surface reaction RhHCl2* + H* ⟶ RhCl2* + H2* on the Rh(111) slab; harmonic transition-state theory on rev-vdW-DF2 (remark: this method missed its lab check on barriers; only an estimate, as no saddle converged); lg(k_f/s⁻¹) at 200 °C, site-normalised, unit coverages: 7.5; lg(k_f/s⁻¹) at 300 °C, site-normalised, unit coverages: 8.6; lg(k_f/s⁻¹) at 400 °C, site-normalised, unit coverages: 9.3; 300 °C reverse rate constant per site at unit coverages, log10(k/s⁻¹): 12.1
reaction CuCl* → Cu* + Cl* on Al-terminated θ-CuAl2(001) precovered with 4.1 CH3 per nm², supercell area of 1.46 nm²; harmonic transition-state theory on r²SCAN+rVV10//rev-vdW-DF2 (remark: the same calculation in rev-vdW-DF2 missed its lab check on clean surfaces' barriers; the surface itself rearranges; an adsorbed state may be short-lived; it may split as it lands; no saddle, as the path falls straight to the products); lg(k_fwd/s⁻¹) at 200 °C: 10.9; lg(k_fwd/s⁻¹) at 300 °C: 11.2; lg(k_fwd/s⁻¹) at 400 °C: 11.4
conversion of adsorbed AlH(CH3)2Br and adsorbed TaBr4 into adsorbed Al(CH3)2Br and adsorbed TaHBr4 on Al-terminated Al3Ta(110); harmonic transition-state theory on optB88-vdW//rev-vdW-DF2 (remark: the same calculation in rev-vdW-DF2 missed its lab check on barriers; close to its periodic image, so may depend on the cell's size; the barrier may be too low, as DFT didn't follow the whole path; a much lower path may exist); lg(k_f/s⁻¹) at 200 °C, site-normalised, unit coverages: -12.0; lg(k_f/s⁻¹) at 300 °C, site-normalised, unit coverages: -7.9; lg(k_f/s⁻¹) at 400 °C, site-normalised, unit coverages: -5.0; 300 °C reverse rate constant per site at unit coverages, log10(k/s⁻¹): -5.6
dissociation step cyclo[C(CH3)(SiI3)CHCHCHCH]_ads → CpMe_ads + SiI3_ads on the PtSi(011) slab terminated by Si (bulk cell axes b < a < c); harmonic transition-state theory on rev-vdW-DF2 (remark: this method missed its lab check on barriers); lg(k_fwd/s⁻¹) at 200 °C: 3.1; lg(k_fwd/s⁻¹) at 300 °C: 5.1; lg(k_fwd/s⁻¹) at 400 °C: 6.5; log10 of the fraction of gas-phase collisions with the surface that lead to reaction at 300 °C: 0.0
Mo(C2H5)F(ads) → MoF(ads) + C2H5(ads) on Mo(110); harmonic transition-state theory on r²SCAN+rVV10//rev-vdW-DF2 (remark: the same calculation in rev-vdW-DF2 missed its lab check on barriers); lg(k_fwd/s⁻¹) at 200 °C: 6.4; lg(k_fwd/s⁻¹) at 300 °C: 7.6; lg(k_fwd/s⁻¹) at 400 °C: 8.4; 300 °C reverse rate constant per site at unit coverages, log10(k/s⁻¹): 7.1
*SiF(CH3)3 → *Si(CH3)3 + *F over W(110); harmonic transition-state theory on r²SCAN+rVV10//rev-vdW-DF2 (remark: the same calculation in rev-vdW-DF2 missed its lab check on barriers); lg(k_fwd/s⁻¹) at 200 °C: 5.5; lg(k_fwd/s⁻¹) at 300 °C: 6.5; lg(k_fwd/s⁻¹) at 400 °C: 7.3; 300 °C reverse rate constant per site at unit coverages, log10(k/s⁻¹): 1.8; log10 of the fraction of gas-phase collisions with the surface that lead to reaction at 300 °C: -3.6
*SiHCl → *SiCl + *H over Cu(111); harmonic transition-state theory on rev-vdW-DF2 (remark: this method missed its lab check on barriers); lg(k_fwd/s⁻¹) at 200 °C: 11.1; lg(k_fwd/s⁻¹) at 300 °C: 11.4; lg(k_fwd/s⁻¹) at 400 °C: 11.6; 300 °C reverse rate constant per site at unit coverages, log10(k/s⁻¹): 10.5
the reaction MoO* → Mo* + O* on Mo/Si-terminated tetragonal MoSi2(110); harmonic transition-state theory on optB88-vdW//rev-vdW-DF2 (remark: the same calculation in rev-vdW-DF2 missed its lab check on barriers; only an estimate, as no saddle converged); lg(k_fwd/s⁻¹) at 200 °C: 5.2; lg(k_fwd/s⁻¹) at 300 °C: 6.5; lg(k_fwd/s⁻¹) at 400 °C: 7.4; 300 °C reverse rate constant per site at unit coverages, log10(k/s⁻¹): 7.9
elementary step (CH3)3CNH* → (CH3)3CN* + H* on the N-terminated (10-11) surface of ε-phase TaN; harmonic transition-state theory on rev-vdW-DF2 (remark: this method missed its lab check on barriers); lg(k_fwd/s⁻¹) at 200 °C: 6.6; lg(k_fwd/s⁻¹) at 300 °C: 7.7; lg(k_fwd/s⁻¹) at 400 °C: 8.5; 300 °C reverse rate constant per site at unit coverages, log10(k/s⁻¹): -1.3
the reaction Al(CH3CH(CH2)CH3)3* → Al(CH3CH(CH2)CH3)2* + CH3CH(CH2)CH3* on Al-terminated Al3Ti(110); harmonic transition-state theory on optB88-vdW//rev-vdW-DF2 (remark: the same calculation in rev-vdW-DF2 missed its lab check on barriers); lg(k_fwd/s⁻¹) at 200 °C: 12.0; lg(k_fwd/s⁻¹) at 300 °C: 12.2; lg(k_fwd/s⁻¹) at 400 °C: 12.2; 300 °C reverse rate constant per site at unit coverages, log10(k/s⁻¹): 7.7; log10 of the fraction of gas-phase collisions with the surface that lead to reaction at 300 °C: 0.0
loss of one Cl atom from adsorbed SiClCH3 to the surface, forming SiCH3* and Cl*, on Si-terminated NiSi2(111); harmonic transition-state theory on RPBE//rev-vdW-DF2; lg(k_fwd/s⁻¹) at 200 °C: 10.1; lg(k_fwd/s⁻¹) at 300 °C: 10.6; lg(k_fwd/s⁻¹) at 400 °C: 10.9; 300 °C reverse rate constant per site at unit coverages, log10(k/s⁻¹): 7.8
decomposition of the SiO adsorbate to O and Si adatoms on ruthenium (0001); harmonic transition-state theory on optB88-vdW//rev-vdW-DF2 (remark: the same calculation in rev-vdW-DF2 missed its lab check on barriers); lg(k_fwd/s⁻¹) at 200 °C: 6.6; lg(k_fwd/s⁻¹) at 300 °C: 7.7; lg(k_fwd/s⁻¹) at 400 °C: 8.5; 300 °C reverse rate constant per site at unit coverages, log10(k/s⁻¹): 5.0; log10 of the fraction of gas-phase collisions with the surface that lead to reaction at 300 °C: 0.0
the reaction CC(CF3)O* → CF3CO* + C* on Ir(111); harmonic transition-state theory on r²SCAN+rVV10//rev-vdW-DF2 (remark: the same calculation in rev-vdW-DF2 missed its lab check on barriers); lg(k_fwd/s⁻¹) at 200 °C: 6.6; lg(k_fwd/s⁻¹) at 300 °C: 7.8; lg(k_fwd/s⁻¹) at 400 °C: 8.6; 300 °C reverse rate constant per site at unit coverages, log10(k/s⁻¹): 5.5
reaction Ni(iPr-amd)2* → Ni(iPr-amd)* + iPr-amd* on Al/Ni-terminated NiAl(110), iPr-amd: N,N'-diisopropylacetamidinate; harmonic transition-state theory on RPBE//rev-vdW-DF2 (remark: the barrier may be far too high, as the path may not begin at the reactant's lowest pose; only an estimate, as no saddle converged; the reactant is unbound in this method, so this means little); lg(k_fwd/s⁻¹) at 200 °C: 1.0; lg(k_fwd/s⁻¹) at 300 °C: 3.2; lg(k_fwd/s⁻¹) at 400 °C: 4.7
the reaction SiBr3* → SiBr2* + Br* on Si-terminated Mo3Si(110); harmonic transition-state theory on optB88-vdW//rev-vdW-DF2 (remark: the same calculation in rev-vdW-DF2 missed its lab check on barriers); lg(k_fwd/s⁻¹) at 200 °C: 10.6; lg(k_fwd/s⁻¹) at 300 °C: 11.0; lg(k_fwd/s⁻¹) at 400 °C: 11.2; 300 °C reverse rate constant per site at unit coverages, log10(k/s⁻¹): 11.2
the reaction C2H6* → 2 CH3* on Al/Co-terminated CoAl(110); harmonic transition-state theory on optB88-vdW//rev-vdW-DF2 (remark: the same calculation in rev-vdW-DF2 missed its lab check on barriers; only an estimate, as no saddle converged); lg(k_fwd/s⁻¹) at 200 °C: -13.6; lg(k_fwd/s⁻¹) at 300 °C: -9.3; lg(k_fwd/s⁻¹) at 400 °C: -6.2; 300 °C reverse rate constant per site at unit coverages, log10(k/s⁻¹): -8.3; log10 of the fraction of gas-phase collisions with the surface that lead to reaction at 300 °C: -20.9
CH3CCH(a) → CH2CCH(a) + H(a) on the (110) face of CsCl-prototype RuSi terminated by both Ru and Si; harmonic transition-state theory on rev-vdW-DF2 (remark: this method missed its lab check on barriers); lg(k_fwd/s⁻¹) at 200 °C: 6.1; lg(k_fwd/s⁻¹) at 300 °C: 7.2; lg(k_fwd/s⁻¹) at 400 °C: 7.9; 300 °C reverse rate constant per site at unit coverages, log10(k/s⁻¹): 10.2; log10 of the fraction of gas-phase collisions with the surface that lead to reaction at 300 °C: 0.0
elementary step SiH3Cl* → SiH2Cl* + H* at the Co/Si-terminated (110) surface of CoSi2; harmonic transition-state theory on RPBE//rev-vdW-DF2 (remark: it probably has a faster way to split; the saddle is mainly another motion than the bond's breaking; the reactant is unbound in this method, so this means little); lg(k_fwd/s⁻¹) at 200 °C: 11.7; lg(k_fwd/s⁻¹) at 300 °C: 11.7; lg(k_fwd/s⁻¹) at 400 °C: 11.8
elementary step HCO* → CH* + O* at the Co/Si-terminated (100) surface of CoSi; harmonic transition-state theory on RPBE//rev-vdW-DF2; lg(k_fwd/s⁻¹) at 200 °C: 3.2; lg(k_fwd/s⁻¹) at 300 °C: 4.9; lg(k_fwd/s⁻¹) at 400 °C: 6.1; 300 °C reverse rate constant per site at unit coverages, log10(k/s⁻¹): 4.0
reaction Sc(Me-amd)Cp2* → Sc(cyclo[CCHCHCHCH])(Me-amd)(Cp)* + H* on Al/Sc-terminated Al3Sc(111), Me-amd: N,N'-dimethylacetamidinate; harmonic transition-state theory on RPBE//rev-vdW-DF2 (remark: a lower path, on which other bonds change too, may exist; the reactant is unbound in this method, so this means little); lg(k_fwd/s⁻¹) at 200 °C: 0.9; lg(k_fwd/s⁻¹) at 300 °C: 3.1; lg(k_fwd/s⁻¹) at 400 °C: 4.7
the reaction CH2CCHC* → CH2CCC* + H* on Sc/Si-terminated ScSi(010) (axes c < a < b); harmonic transition-state theory on rev-vdW-DF2 (remark: this method missed its lab check on barriers); lg(k_fwd/s⁻¹) at 200 °C: 2.4; lg(k_fwd/s⁻¹) at 300 °C: 4.2; lg(k_fwd/s⁻¹) at 400 °C: 5.5; 300 °C reverse rate constant per site at unit coverages, log10(k/s⁻¹): 4.9
the reaction CHCHCHCC* → CHCHCH* + C2* on Ni-terminated δ-Ni2Si(100) (axes b < a < c); harmonic transition-state theory on rev-vdW-DF2 (remark: this method missed its lab check on barriers); lg(k_fwd/s⁻¹) at 200 °C: -0.2; lg(k_fwd/s⁻¹) at 300 °C: 2.1; lg(k_fwd/s⁻¹) at 400 °C: 3.8; 300 °C reverse rate constant per site at unit coverages, log10(k/s⁻¹): 4.2
the reaction cyclo[CH(SiCl)CHCHCHCH]* → (Cp)* + SiCl* on Ni/Si-terminated NiSi(010) (axes b < a < c); harmonic transition-state theory on RPBE//rev-vdW-DF2; lg(k_fwd/s⁻¹) at 200 °C: 7.7; lg(k_fwd/s⁻¹) at 300 °C: 8.8; lg(k_fwd/s⁻¹) at 400 °C: 9.5; 300 °C reverse rate constant per site at unit coverages, log10(k/s⁻¹): 4.7
reaction Ti(N(CH3)2)2CpN* → Ti(N(CH3)2)CpN* + N(CH3)2* on N/Ti-terminated TiN(100); harmonic transition-state theory on rev-vdW-DF2 (remark: this method missed its lab check on barriers; the saddle has no imaginary mode on a rigid slab; the barrier may be too low, as DFT didn't follow the whole path); lg(k_fwd/s⁻¹) at 200 °C: 7.4; lg(k_fwd/s⁻¹) at 300 °C: 8.3; lg(k_fwd/s⁻¹) at 400 °C: 8.9; 300 °C reverse rate constant per site at unit coverages, log10(k/s⁻¹): 2.2